Simulation summary

## ZnGaInO4 (P2/m), hydrogen–lithium complex (H_i–Li_Zn), Ga and Zn ordered in rows, charge +1, spin 1/2, about C1 symmetry, nucleus: Zn with 4 O at 1.93 to 1.98 Å, 2.53 Å from the atom with the most spin
HSE06 results
remark: the isotropic part lacks core polarization
principal component of A(⁶⁷Zn) with the smallest absolute value: -13.1 MHz
principal component of A(⁶⁷Zn) with the second-largest absolute value: -18.2 MHz
⁶⁷Zn HFC tensor eigenvalue of greatest magnitude: -18.9 MHz

## α-cristobalite SiO2(101) with 4.9 single silanols per nm², O atom (in C6H19HfInN3O2; bonded to Hf and In; accepting an H bond from O) of the adsorbed product of the step In-O-H* + Hf(NMe2)4 → In-O-Hf(NMe2)3* + HNMe2 (earlier: InMe3 binds at O-H and loses Me as CH4, then H2O replaces the grafted group's Me with OH, releasing CH4 (twice)), coverage 0.61 per nm²
r2SCAN on r2SCAN+rVV10 geometries results
remark: the product may have lower forms
ground-state partial charge on O from Bader analysis: -1.25 e
Bader charge on O in the core-hole state, including the charge of the hole: -0.76 e
core-hole-induced increase in the adsorbate's Bader electron count (overestimates CT): 0.16